{"formula": "Zr3HfCN3", "sg": "No. 156", "case": "O_{N} center (next to 1 C, 3 Hf, 1 N and 3 Zr), 16.7% O substitution", "xc": "DFT (r2SCAN)", "electronic DOS in a window of about ±0.4 eV centered on the Fermi energy [states/eV per atom]": 0.237}
{"formula": "FeSb2", "sg": "No. 140", "xc": "DFT (PBEsol)", "electronic DOS in a window of about ±0.4 eV centered on the Fermi energy [states/eV per atom]": 0.844, "largest on-site spin moment [Bohr magnetons]": 1.444}
{"formula": "Be3La2As2P2", "sg": "Amm2", "xc": "AM05", "electronic DOS in a window of about ±0.4 eV centered on the Fermi energy [states/eV per atom]": 0.216}
{"formula": "pyrite-type SiAs2", "sg": "No. 205", "case": "Se_{As} center, 1 in every 16 substituted", "xc": "DFT (r2SCAN)", "electronic DOS in a window of about ±0.4 eV centered on the Fermi energy [states/eV per atom]": 0.165}
{"formula": "Al2GaScP4", "sg": "No. 123", "case": "neutral V_{Ga} center, 32-atom simulation cell, +3% equibiaxial strain parallel to (001)", "xc": "DFT (PBE)", "electronic DOS in a window of about ±0.4 eV centered on the Fermi energy [states/eV per atom]": 0.375}
{"formula": "SnGe", "sg": "I-4m2", "case": "As substituting for Ge, under +1.5% of biaxial strain in the (001) plane, 12.5% As", "xc": "DFT (PBE)", "electronic DOS in a window of about ±0.4 eV centered on the Fermi energy [states/eV per atom]": 0.171}
{"formula": "Mo2Sn2S5Se3", "sg": "Cm", "xc": "r2SCAN+rVV10", "remark": "doubtful: the average over energy may be far from the value at the Fermi level itself, and can even change the other way", "electronic DOS in a window of about ±0.4 eV centered on the Fermi energy [states/eV per atom]": 0.444}
{"formula": "PdNi2Ti5Si8", "sg": "No. 6", "xc": "DFT (PBE)", "electronic DOS in a window of about ±0.4 eV centered on the Fermi energy [states/eV per atom]": 0.480, "mixing energy relative to Ti5Pd3Si8 and Ti5Ni3Si8 in the Pm structure [meV per atom]": 27.05}
{"formula": "W3NbS7Se", "sg": "No. 156", "case": "Sb_{S} center (site 1 of 7), 1 in every 21 substituted", "xc": "rev-vdW-DF2", "remark": "doubtful: the average over energy may be far from the value at the Fermi level itself, and can even change the other way", "electronic DOS in a window of about ±0.4 eV centered on the Fermi energy [states/eV per atom]": 0.196}
{"formula": "SnPb7Pt2", "sg": "No. 8", "case": "Sb_{Pb} center (site 5 of 5), 7.14% Sb substitution", "xc": "DFT (PBE)", "electronic DOS in a window of about ±0.4 eV centered on the Fermi energy [states/eV per atom]": 0.515}
{"formula": "CrLi2O3", "sg": "No. 9", "xc": "DFT (r2SCAN)", "electronic DOS in a window of about ±0.4 eV centered on the Fermi energy [states/eV per atom]": 0.349, "spin polarization near the Fermi level [%]": 100, "largest on-site spin moment [Bohr magnetons]": 1.793}
{"formula": "Bi2K", "sg": "No. 227", "xc": "DFT (PBEsol)", "remark": "doubtful: the k-mesh, or the interpolation on it, may be too coarse", "electronic DOS in a window of about ±0.4 eV centered on the Fermi energy [states/eV per atom]": 0.291}